Simulation summary

Formula	System	Method	Remark	log10 of the first-order rate constant in s⁻¹ for barrier crossing from the adsorbed state at 300 °C	log10 of the first-order rate constant in s⁻¹ for barrier crossing from the adsorbed state at 400 °C
hydroxylated α-cristobalite SiO2(101) (single silanols, 4.9 OH/nm²)	reaction O-B(OiPr)2* + H2O → O-B(OH)(OiPr)* + iPrOH (co-reactant's ligand exchange; following O-H* + B(OiPr)3 → O-B(OiPr)2* + iPrOH; the grafted B is bonded to one O of the surface), calculated in a cell of 1.63 square nanometers	transition-state theory on HSE06-D3(BJ)//r²SCAN+rVV10 with a ωB97M-V cluster correction	r2SCAN+rVV10 missed its lab check on barriers; the products lie above the transition state	5.0	5.9